Calculated properties

CaAu₂GeSe₄ in I222, holes | r2SCAN + spin-orbit coupling (remark: The undoped crystal's own electrons and holes change the coefficient by 10 μV/K or more up to 10¹⁸ per cm³ at 900 K, and the second set's often at heavier doping and lower temperature too. Those values hang on the gap, and on giving electrons and holes the same relaxation time. r2SCAN usually makes a gap too narrow. HSE06 gives these bands a gap of 1.52 eV) | Seebeck coefficient S at T = 600 K and doping concentration 1e+18 cm⁻³ 541 uV/K | Seebeck coefficient S at T = 600 K and doping concentration 1e+19 cm⁻³ 344 uV/K | Seebeck coefficient S at T = 600 K and doping concentration 1e+20 cm⁻³ 158 uV/K | Seebeck coefficient S at T = 600 K and doping concentration 1e+21 cm⁻³ 42 uV/K
BaNb4O11 in P6322, electrons | r2SCAN + spin-orbit coupling | Seebeck coefficient S at T = 600 K and doping concentration 1e+18 cm⁻³ -758 uV/K | Seebeck coefficient S at T = 600 K and doping concentration 1e+19 cm⁻³ -559 uV/K | Seebeck coefficient S at T = 600 K and doping concentration 1e+20 cm⁻³ -363 uV/K | Seebeck coefficient S at T = 600 K and doping concentration 1e+21 cm⁻³ -175 uV/K
Cs₂UO₂Cl₄ in C2/m, negative charge carriers (e⁻) | r2SCAN + spin-orbit coupling (remark: The electrons are so heavy that they may hop rather than move in bands, which the calculation assumes) | Seebeck coefficient S at T = 600 K and doping concentration 1e+18 cm⁻³ -784 uV/K | Seebeck coefficient S at T = 600 K and doping concentration 1e+19 cm⁻³ -586 uV/K | Seebeck coefficient S at T = 600 K and doping concentration 1e+20 cm⁻³ -387 uV/K | Seebeck coefficient S at T = 600 K and doping concentration 1e+21 cm⁻³ -181 uV/K
TlNdSe₂ in R3̄m, negative charge carriers (e⁻) | r2SCAN + spin-orbit coupling | Seebeck coefficient S at T = 600 K and doping concentration 1e+18 cm⁻³ -702 uV/K | Seebeck coefficient S at T = 600 K and doping concentration 1e+19 cm⁻³ -504 uV/K | Seebeck coefficient S at T = 600 K and doping concentration 1e+20 cm⁻³ -308 uV/K | Seebeck coefficient S at T = 600 K and doping concentration 1e+21 cm⁻³ -123 uV/K
AgMg₂InS₄ in I4̄2m, negative charge carriers (e⁻) | r2SCAN + spin-orbit coupling | Seebeck coefficient S at T = 600 K and doping concentration 1e+18 cm⁻³ -404 uV/K | Seebeck coefficient S at T = 600 K and doping concentration 1e+19 cm⁻³ -214 uV/K | Seebeck coefficient S at T = 600 K and doping concentration 1e+20 cm⁻³ -72 uV/K
Mg₂ScNbN₄ in P2/m, negative charge carriers (e⁻) | r2SCAN + spin-orbit coupling (remark: The undoped crystal's own electrons and holes change the coefficient by 10 μV/K or more up to 10¹⁸ per cm³ at 600 K and up to 10¹⁹ at 900 K, and the second set's often at heavier doping and lower temperature too. Those values hang on the gap, and on giving electrons and holes the same relaxation time. r2SCAN usually makes a gap too narrow. HSE06 gives these bands a gap of 1.08 eV) | Seebeck coefficient S at T = 600 K and doping concentration 1e+18 cm⁻³ -435 uV/K | Seebeck coefficient S at T = 600 K and doping concentration 1e+19 cm⁻³ -290 uV/K | Seebeck coefficient S at T = 600 K and doping concentration 1e+20 cm⁻³ -129 uV/K
Sr2Bi3 in Pnna, holes | HSE06 + spin-orbit coupling | Seebeck coefficient S at T = 600 K and doping concentration 1e+18 cm⁻³ -11 uV/K | Seebeck coefficient S at T = 600 K and doping concentration 1e+19 cm⁻³ -11 uV/K | Seebeck coefficient S at T = 600 K and doping concentration 1e+20 cm⁻³ -11 uV/K | Seebeck coefficient S at T = 600 K and doping concentration 1e+21 cm⁻³ -9 uV/K
PbB₄O₇ in Pmn2₁, negative charge carriers (e⁻) | r2SCAN + spin-orbit coupling | Seebeck coefficient S at T = 600 K and doping concentration 1e+18 cm⁻³ -572 uV/K | Seebeck coefficient S at T = 600 K and doping concentration 1e+19 cm⁻³ -375 uV/K | Seebeck coefficient S at T = 600 K and doping concentration 1e+20 cm⁻³ -188 uV/K | Seebeck coefficient S at T = 600 K and doping concentration 1e+21 cm⁻³ -45 uV/K
1T-ZrTe₂ in P3̄m1, holes | r2SCAN + spin-orbit coupling (remark: The undoped crystal's own electrons and holes change the coefficient by 10 μV/K or more up to 10²⁰ per cm³ at 300 K, up to 10²¹ at 600 K and up to 10²¹ at 900 K, and the second set's often at heavier doping and lower temperature too. Those values, of which some even have their sign reversed, hang on the overlap, and on giving electrons and holes the same relaxation time. r2SCAN can close a real gap. HSE06 gives these bands no gap) | Seebeck coefficient S at T = 600 K and doping concentration 1e+18 cm⁻³ -29 uV/K | Seebeck coefficient S at T = 600 K and doping concentration 1e+19 cm⁻³ -29 uV/K | Seebeck coefficient S at T = 600 K and doping concentration 1e+20 cm⁻³ -27 uV/K | Seebeck coefficient S at T = 600 K and doping concentration 1e+21 cm⁻³ 13 uV/K
Y₄N₂Te₂Se in C2/m, negative charge carriers (e⁻) | HSE06 + spin-orbit coupling | Seebeck coefficient S at T = 600 K and doping concentration 1e+18 cm⁻³ -632 uV/K | Seebeck coefficient S at T = 600 K and doping concentration 1e+19 cm⁻³ -434 uV/K | Seebeck coefficient S at T = 600 K and doping concentration 1e+20 cm⁻³ -241 uV/K | Seebeck coefficient S at T = 600 K and doping concentration 1e+21 cm⁻³ -55 uV/K
TlAlF₄ in I4/mcm, holes | HSE06 + spin-orbit coupling | Seebeck coefficient S at T = 600 K and doping concentration 1e+18 cm⁻³ 779 uV/K | Seebeck coefficient S at T = 600 K and doping concentration 1e+19 cm⁻³ 581 uV/K | Seebeck coefficient S at T = 600 K and doping concentration 1e+20 cm⁻³ 383 uV/K | Seebeck coefficient S at T = 600 K and doping concentration 1e+21 cm⁻³ 186 uV/K
BiCuO₂ in C2/m, holes | r2SCAN + spin-orbit coupling (remark: The undoped crystal's own electrons and holes change the coefficient by 10 μV/K or more up to 10¹⁹ per cm³ at 900 K, and the second set's often at heavier doping and lower temperature too. Those values, of which some even have their sign reversed, hang on the gap, and on giving electrons and holes the same relaxation time. r2SCAN usually makes a gap too narrow. HSE06 gives these bands a gap of 1.86 eV) | Seebeck coefficient S at T = 600 K and doping concentration 1e+18 cm⁻³ 795 uV/K | Seebeck coefficient S at T = 600 K and doping concentration 1e+19 cm⁻³ 601 uV/K | Seebeck coefficient S at T = 600 K and doping concentration 1e+20 cm⁻³ 403 uV/K | Seebeck coefficient S at T = 600 K and doping concentration 1e+21 cm⁻³ 205 uV/K
ordered In₀.₅Al₀.₅BO₃ in R3̄, holes | r2SCAN + spin-orbit coupling | Seebeck coefficient S at T = 600 K and doping concentration 1e+18 cm⁻³ 863 uV/K | Seebeck coefficient S at T = 600 K and doping concentration 1e+19 cm⁻³ 664 uV/K | Seebeck coefficient S at T = 600 K and doping concentration 1e+20 cm⁻³ 466 uV/K | Seebeck coefficient S at T = 600 K and doping concentration 1e+21 cm⁻³ 270 uV/K
Rb₃MgH₅ in I4/mcm, negative charge carriers (e⁻) | HSE06 + spin-orbit coupling | Seebeck coefficient S at T = 600 K and doping concentration 1e+18 cm⁻³ -666 uV/K | Seebeck coefficient S at T = 600 K and doping concentration 1e+19 cm⁻³ -468 uV/K | Seebeck coefficient S at T = 600 K and doping concentration 1e+20 cm⁻³ -274 uV/K | Seebeck coefficient S at T = 600 K and doping concentration 1e+21 cm⁻³ -104 uV/K
NaAsF₆ in Fm3̄m, holes | r2SCAN + spin-orbit coupling (remark: The holes are so heavy that they may hop rather than move in bands, which the calculation assumes) | Seebeck coefficient S at T = 600 K and doping concentration 1e+18 cm⁻³ 894 uV/K | Seebeck coefficient S at T = 600 K and doping concentration 1e+19 cm⁻³ 696 uV/K | Seebeck coefficient S at T = 600 K and doping concentration 1e+20 cm⁻³ 497 uV/K | Seebeck coefficient S at T = 600 K and doping concentration 1e+21 cm⁻³ 298 uV/K
cubic Rb₂KGaF₆, negative charge carriers (e⁻) | HSE06 + spin-orbit coupling | Seebeck coefficient S at T = 600 K and doping concentration 1e+18 cm⁻³ -494 uV/K | Seebeck coefficient S at T = 600 K and doping concentration 1e+19 cm⁻³ -299 uV/K | Seebeck coefficient S at T = 600 K and doping concentration 1e+20 cm⁻³ -124 uV/K
Mg₃[BPO₄(OH)₃]₂·6H₂O in P1̄, holes | HSE06 + spin-orbit coupling (remark: The holes are so heavy that they may hop rather than move in bands, which the calculation assumes) | Seebeck coefficient S at T = 600 K and doping concentration 1e+18 cm⁻³ 801 uV/K | Seebeck coefficient S at T = 600 K and doping concentration 1e+19 cm⁻³ 603 uV/K | Seebeck coefficient S at T = 600 K and doping concentration 1e+20 cm⁻³ 404 uV/K | Seebeck coefficient S at T = 600 K and doping concentration 1e+21 cm⁻³ 205 uV/K
LaY15O24 in C2, electrons | HSE06 + spin-orbit coupling | Seebeck coefficient S at T = 600 K and doping concentration 1e+18 cm⁻³ -505 uV/K | Seebeck coefficient S at T = 600 K and doping concentration 1e+19 cm⁻³ -309 uV/K | Seebeck coefficient S at T = 600 K and doping concentration 1e+20 cm⁻³ -133 uV/K | Seebeck coefficient S at T = 600 K and doping concentration 1e+21 cm⁻³ -16 uV/K
La₂BiN in P4/nmm, negative charge carriers (e⁻) | r2SCAN + spin-orbit coupling (remark: The undoped crystal's own electrons and holes change the coefficient by 10 μV/K or more up to 10²⁰ per cm³ at 300 K, up to 10²⁰ at 600 K and up to 10²⁰ at 900 K, and the second set's often at heavier doping and lower temperature too. Those values, of which some even have their sign reversed, hang on the overlap, and on giving electrons and holes the same relaxation time. r2SCAN can close a real gap. HSE06 gives these bands no gap) | Seebeck coefficient S at T = 600 K and doping concentration 1e+18 cm⁻³ -7 uV/K | Seebeck coefficient S at T = 600 K and doping concentration 1e+19 cm⁻³ -9 uV/K | Seebeck coefficient S at T = 600 K and doping concentration 1e+20 cm⁻³ -27 uV/K | Seebeck coefficient S at T = 600 K and doping concentration 1e+21 cm⁻³ -46 uV/K
Rb₂GeSi₃O₉ in P6₃/m, negative charge carriers (e⁻) | r2SCAN + spin-orbit coupling | Seebeck coefficient S at T = 600 K and doping concentration 1e+18 cm⁻³ -480 uV/K | Seebeck coefficient S at T = 600 K and doping concentration 1e+19 cm⁻³ -285 uV/K | Seebeck coefficient S at T = 600 K and doping concentration 1e+20 cm⁻³ -114 uV/K
eta-Nb₃Cr₃C, holes | r2SCAN + spin-orbit coupling (remark: The undoped crystal's own electrons and holes change the coefficient by 10 μV/K or more up to 10²¹ per cm³ at 300 K, up to 10²¹ at 600 K and up to 10²¹ at 900 K, and the second set's often at heavier doping and lower temperature too. Those values, of which some even have their sign reversed, hang on the overlap, and on giving electrons and holes the same relaxation time. r2SCAN can close a real gap. HSE06 gives these bands no gap) | Seebeck coefficient S at T = 600 K and doping concentration 1e+18 cm⁻³ -16 uV/K | Seebeck coefficient S at T = 600 K and doping concentration 1e+19 cm⁻³ -16 uV/K | Seebeck coefficient S at T = 600 K and doping concentration 1e+20 cm⁻³ -14 uV/K | Seebeck coefficient S at T = 600 K and doping concentration 1e+21 cm⁻³ 8 uV/K
ZnInON in Pmc2₁, negative charge carriers (e⁻) | r2SCAN + spin-orbit coupling (remark: The undoped crystal's own electrons and holes change the coefficient by 10 μV/K or more up to 10¹⁸ per cm³ at 600 K and up to 10¹⁹ at 900 K, and the second set's often at heavier doping and lower temperature too. Those values hang on the gap, and on giving electrons and holes the same relaxation time. r2SCAN usually makes a gap too narrow. HSE06 gives these bands a gap of 1.10 eV) | Seebeck coefficient S at T = 600 K and doping concentration 1e+18 cm⁻³ -123 uV/K | Seebeck coefficient S at T = 600 K and doping concentration 1e+19 cm⁻³ -105 uV/K
Ag₃PO₄ in I4̄2m, holes | r2SCAN + spin-orbit coupling (remark: The undoped crystal's own electrons and holes change the coefficient by 10 μV/K or more up to 10¹⁹ per cm³ at 600 K and up to 10²⁰ at 900 K, and the second set's often at heavier doping and lower temperature too. Those values, of which some even have their sign reversed, hang on the gap, and on giving electrons and holes the same relaxation time. r2SCAN usually makes a gap too narrow. HSE06 gives these bands a gap of 1.64 eV) | Seebeck coefficient S at T = 600 K and doping concentration 1e+18 cm⁻³ -134 uV/K | Seebeck coefficient S at T = 600 K and doping concentration 1e+19 cm⁻³ 422 uV/K | Seebeck coefficient S at T = 600 K and doping concentration 1e+20 cm⁻³ 361 uV/K | Seebeck coefficient S at T = 600 K and doping concentration 1e+21 cm⁻³ 174 uV/K
Ga₂Te₂S in Imm2, negative charge carriers (e⁻) | HSE06 + spin-orbit coupling | Seebeck coefficient S at T = 600 K and doping concentration 1e+18 cm⁻³ -562 uV/K | Seebeck coefficient S at T = 600 K and doping concentration 1e+19 cm⁻³ -367 uV/K | Seebeck coefficient S at T = 600 K and doping concentration 1e+20 cm⁻³ -197 uV/K | Seebeck coefficient S at T = 600 K and doping concentration 1e+21 cm⁻³ -94 uV/K